First-principles data

Compound	Symmetry	Case	Functional	Remark	Result
RuNiAu5Al	Pmm2, #25	-	r²SCAN	doubtful: two programs disagree under PBEsol	index of refraction n for 193 nm light 1.497
SnGe4SiN8	Pm, #6	+1.8% shear strain between [100] and [010]	r²SCAN	-	effective mass of electrons 0.27 mₑ
RbYbSe2	R-3m, #166	-0.5% biaxial strain in the (0001) plane	r²SCAN	4f levels left out	elastic strain energy 0.423 meV atom⁻¹; half-trace of the in-plane stress tensor (compression negative) -0.457 GPa
Ca2SmIr	Cmcm, #63	-	GGA-PBEsol	-	DOS near EF (about ±0.2 eV) 3.065 states/eV per atom; electron spin polarization in an energy window around EF 82.61 %; maximum spin magnetic moment on a single atom 5.537 μB